formula & symmetry & case & theory & remark & result \\
\hline
3C-SiC & F-43m, cubic & chromium-for-carbon substitution (Cr_C), q = +2, spin moment 2 μB, Cr relaxed off-site into an interstitial-vacancy-like configuration, defect density 1e20 cm⁻³, without phonon-carrier scattering & PBEsol (partly with r²SCAN force constants) + T-matrix and Boltzmann transport & the same calculation in r2SCAN missed its lab check on dopants that give free carriers; leaves out scattering by the defect's spin or reorientation; from a small supercell, whose images affect the defect strongly; the force constants are rough; sensitive to a small gap between the defect's levels & average phonon-defect scattering rate at 2 THz due to the mass difference only 0.17 ns⁻¹; average phonon-defect scattering rate at 3 THz due to the mass difference only 1.0 ns⁻¹; average phonon-defect scattering rate at 4 THz due to the mass difference only 4.5 ns⁻¹; average phonon-defect scattering rate at 6 THz due to the mass difference only 61 ns⁻¹; average phonon-defect scattering rate at 8 THz due to the mass difference only 90 ns⁻¹; average phonon-defect scattering rate at 12 THz due to the mass difference only 44 ns⁻¹ \\
ZnSe & - & antimony-for-selenium substitution (Sb_Se), -1 charge state, 1 × 10²⁰ defects per cm³, excluding phonon scattering by free carriers & HSE06 (partly with r²SCAN force constants) + T-matrix and Boltzmann transport & the same calculation in r2SCAN missed its lab check on dopants that give free carriers; the change in the bonds probably reaches beyond the atoms calculated & average phonon-defect scattering rate at 0.5 THz due to the mass difference only 0.0081 ns⁻¹; average phonon-defect scattering rate at 1 THz due to the mass difference only 0.19 ns⁻¹; average phonon-defect scattering rate at 1.5 THz due to the mass difference only 1.9 ns⁻¹; average phonon-defect scattering rate at 2 THz due to the mass difference only 6.3 ns⁻¹; average phonon-defect scattering rate at 3 THz due to the mass difference only 3.4 ns⁻¹ \\